Simulation summary

Compound  System  Functional  Remark  Result
p(2×2) asymmetric-dimer model of clean Si(100)  one impact of a neutral 12 eV H atom, normally incident, aimed 1.79 Å from a top-layer Si atom and 0.84 Å from one 1.4 Å deep, substrate temperature 0 K, depths relative to the highest substrate atom, negative above it  r²SCAN molecular dynamics  one trajectory, not a mean  net potential-energy increase ΔE_p after 7.4 fs 2.40 eV; net potential-energy increase ΔE_p after 8 fs 1.44 eV; net potential-energy increase ΔE_p after 17.2 fs -0.32 eV; net potential-energy increase ΔE_p after 26.5 fs 0.02 eV; net potential-energy increase ΔE_p after 34.7 fs 0.59 eV; net potential-energy increase ΔE_p after 44.3 fs 0.39 eV
initially bare monoclinic HfO2(-111), then modified (O replaced by 2 F: 1.5 per nm²)  recoil ejection of HfF from the surface, kick along the outward normal to the group HfF as a whole with ligands that it shared with its neighbours, which has 6 Hf-O and 1 F-Hf bonds to the surface and whose Hf lies 1.93 Å below the highest atom, 1.31 nm² cell at 0 K, one trajectory after a recoil of 25.41 eV  r²SCAN molecular dynamics  -  net potential-energy increase ΔE_p after 231.02 fs 16.45 eV